formula; symmetry; case; theory; remark; result
(100)-oriented Ga2BAs2Sb surface; Imm2, #44; 7.8 Å slab; HSEsol+SOC; -; calculated band gap 1.14 eV
InGaS2; C2/c; (010) surface, 11.9 Å film; DFT-HSE06; doubtful: it includes the strain energy of another functional's geometry; surface energy 0.22 J/m2
intermetallic VAl12; Im-3, #204; Ga atom occupying an Al lattice site (Ga_Al), site fraction 1/24; DFT (LDA); -; density of states within about 0.4 eV of the Fermi level 0.524 states/eV per atom
scandium platinum copper germanide (Sc3Pt3CuGe2); P-62m, #189; (10-10) slab, 22.7 Å slab; DFT-r2SCAN; -; "mean distance to the nearest neighbour 2.572 Å; distance between the film's outermost nuclei 21.56 Å; shortest distance between two atoms 2.505 Å"
MnRhPt6; I4/mmm; Ni substituting for Rh, 1 in 4; DFT-r2SCAN; -; "density of states within about 0.4 eV of the Fermi level 1.005 states/eV per atom; spin polarisation near the Fermi level -5.11 %; net spin moment of the cell 4.516 μB; largest spin moment on one atom 4.115 μB"
rubidium platinum hydride (Rb3PtH5); P4/mbm, #127; neutral vacant Rb site (VRb) (8-fold site), periodic cell with 36 atoms; DFT-r2SCAN; -; "net spin moment of the cell 1 μB; largest spin moment on one atom 0.267 μB"
(0001)-oriented intermetallic Ta5Mo2 surface; R-3m, #166; 19.5 Å slab; DFT-r2SCAN; -; work function 3.61 eV
cesium cadmium indium phosphide (CsCdInP2); C2/m, #12; (100) slab, 13.7 Å slab; r2SCAN+SOC; -; electron affinity 2.64 eV
Na2ZnGeO4; Pc, #7; -; DD-PBE0; -; "calculated widest gap near the Fermi level 6.284 eV; calculated gap between filled and empty levels 6.284 eV"
PbB2ZrO6; R-3, #148; Ga atom occupying a Pb lattice site (GaPb), site fraction 1/7; DFT-HSE06; -; "calculated widest gap near the Fermi level 2.486 eV; calculated gap between filled and empty levels 1.430 eV; net spin moment of the cell 1 μB; largest spin moment on one atom 0.425 μB"
niobium tungsten molybdenum carbide (NbW3Mo2C3); P3m1, #156; neutral vacant W site (VW) (site 3 of 3), periodic cell with 36 atoms; DFT-r2SCAN; -; "mean outward shift of the defect site's first shell of neighbours -0.062 Å; largest shift of a host atom 0.072 Å"
hexagonal Ti3Sn; -; Pt atom occupying a Sn lattice site (PtSn), site fraction 1/6; DFT-PBEsol; -; substitution energy -0.25 eV